Computed values

* clean Cu(111) vs. amorphous SiO$_{2}$ with 4.1 OH/nm², initial uptake of trihydrido(trimethylamine)aluminium with no inhibitor, partial pressure of the precursor: 10 Pa: transition-state theory on rev-vdW-DF2//r2SCAN+rVV10 (no better than guessing on published processes) (remark: this method missed its lab check on sticking probabilities; first steps on ideal surfaces, not a film's selectivity; one patch of a glass that a learned potential made; the slab has a lower form; this approach missed its lab check on selectivity; uptake on Cu(111) may be too high) log10 of the uptake rate ratio of Cu(111) to SiO$_{2}$ at 150 °C 0.0, log10 of the uptake rate ratio of Cu(111) to SiO$_{2}$ at 250 °C 0.0, log10 of the uptake rate ratio of Cu(111) to SiO$_{2}$ at 350 °C 0.2